First-principles data

OH-terminated β-Ga2O3(010) with 5.8 terminal OH/nm² plus 5.8 bridging OH/nm², reaction O-H* + Sn(OMe)4 → O-Sn(OMe)3* + MeOH (first ligand exchange), A = 1.37 nm² per surface cell by r²SCAN+rVV10 -> Bader charge of the reacting H atom at the transition state 0.63 e, Bader charge of the reacting Sn atom at the transition state 2.59 e
α-cristobalite SiO2(101) with 4.9 single silanols per nm², reaction O-H* + VO(OiPr)3 → O-V(OH)(OiPr)3* (addition across a double bond), 1.63 nm² cell by r²SCAN+rVV10 -> Bader charge of the reacting H atom at the transition state 0.63 e, Bader charge of the reacting V atom at the transition state 2.29 e
bare anatase TiO2(001), etch step *OH + *OH → *O + H2O(g) (H2O forming from OH and a neighbouring OH; once the site has reacted with 2 HF), 1.28 nm² cell by r²SCAN+rVV10 (remark: the reference surface relaxed to a lower form; the saddle covers only a later part of the step; the surface is metastable, as it has a lower form) -> Bader charge of the reacting H atom at the transition state 0.66 e
amorphous InGaZnO4 with 6.9 OH per nm², reaction O-H* + InMe2(dmp) → O-InMe(dmp)* + CH4 (first ligand exchange; dmp = 3-dimethylaminopropyl), 1.16 nm² cell by r²SCAN+rVV10 (remark: one patch of a glass that a learned potential made; charges from the smooth valence density) -> Bader charge of the reacting H atom at the transition state 0.47 e, Bader charge of the reacting In atom at the transition state 1.40 e, Bader charge of the reacting C atom at the transition state -0.39 e
hydroxylated m-HfO2(-111) with 2.3 terminal OH, 2.3 bridging OH and 2.3 H2O per nm², reaction O-H* + Hf(NMe2)4 → O-Hf(NMe2)3* + HNMe2 (first ligand exchange), in-plane supercell area of 1.31 nm² by r²SCAN+rVV10 (remark: charges from the smooth valence density) -> Bader charge of the reacting H atom at the transition state 0.64 e, Bader charge of the reacting Hf atom at the transition state 2.45 e, Bader charge of the reacting N atom at the transition state -1.30 e